Simulation summary

crystal  case  theory  remark  result
freestanding (011)-oriented ZrO2 thin film 8 cation layers thick, cut from the ferroelectric orthorhombic Pca2_1 phase  polar axis ∥ c, biaxial strain ε = -1.5%, uncapped, P+ and P− faces as in the as-cut film  r²SCAN+rVV10  not checked against measurements; the film left that phase as it relaxed, and what it became depends on the search  mean nearest-neighbor cation–anion distance in cation layer 7 from the polarization's positive face 2.140 Å; mean nearest-neighbor cation–anion distance in cation layer 8 from the polarization's positive face 2.112 Å
freestanding (101)-oriented HfO2 thin film 8 cation layers thick, cut from the ferroelectric orthorhombic Pca2_1 phase  c-axis polarization, 4 H2O added to each side of the slab, in-plane cell area 36 Å²  r²SCAN+rVV10  not checked against measurements; it may have no barrier to the lower form; only metastable  mean nearest-neighbor cation–anion distance in cation layer 7 from the polarization's positive face 2.127 Å; mean nearest-neighbor cation–anion distance in cation layer 8 from the polarization's positive face 2.123 Å
a free-standing (112) film of 16 cation layers cut from tetragonal (P42/nmc) Hf0.5Zr0.5O2  indexed on a 3.6 × 3.6 × 5.2 Å cell, Hf and Zr in alternate planes, bare  r²SCAN+rVV10  not checked against measurements; it may have no barrier to the lower form; only metastable  average bond distance in metal layer 7 counting inward from the surface (mean of top and bottom) 2.152 Å; average bond distance in metal layer 8 counting inward from the surface (mean of top and bottom) 2.149 Å